PBEsol+Gutzwiller gives C15 HfW2 (Fd-3m) (bands: pbesol) a mass enhancement in the Gutzwiller approximation of 1.02, a γ per f.u. (Gutzwiller) of 3.2 mJ/(mol K²) and a r.m.s. on-site magnetic moment per Cartesian component at the largest-moment site (Gutzwiller method) of 1.704 μB.

r2SCAN+Gutzwiller predicts that Ni<sub>6</sub>GaSn (P4/mmm, tetragonal) has a mass enhancement in the Gutzwiller approximation of 1.12 and a r.m.s. on-site magnetic moment per Cartesian component at the largest-moment site (Gutzwiller method) of 0.93 μB.

r2SCAN+Gutzwiller gives TiV2C3 (Immm) a mass enhancement in the Gutzwiller approximation of 1.08 and a r.m.s. on-site magnetic moment per Cartesian component at the largest-moment site (Gutzwiller method) of 1.68 μB.

PBEsol+Gutzwiller gives Co<sub>3</sub>In<sub>2</sub>Sn<sub>2</sub> (Immm, orthorhombic) (bands: pbesol) a mass enhancement in the Gutzwiller approximation of 1.25, a γ per f.u. (Gutzwiller) of 17.7 mJ/(mol K²) and a r.m.s. on-site magnetic moment per Cartesian component at the largest-moment site (Gutzwiller method) of 1.361 μB.